1. Al4TeS5 (space group P1): DFT (PBEsol) static permittivity 8.9
2. Ac4SeS3Br4 (space group I-42m): r2SCAN meta-GGA static permittivity 12.4
3. CuBiW2O8 (space group P1), +1% biaxial strain in the (001) plane: DFT (PBEsol) static permittivity 40.9
4. GeS2 (space group P41212): r2SCAN meta-GGA static permittivity 8.9
5. Ca2SeF2 (space group I4/mmm): DFT (PBEsol) static permittivity 15.5
6. 10H-SiC (space group P3m1), at 12 GPa: DFT (PBEsol) static permittivity 10.4 [measured: SiC (hexagonal (listed as wurtzite), P63mc) at ambient pressure: static permittivity 10.32]
7. MgHgZnSe3 (space group P3m1): r2SCAN+D4 (remark: doubtful) static permittivity 11.9
8. AcBr2I (space group Cmcm), +3% uniaxial strain along [010]: r2SCAN meta-GGA static permittivity 9.6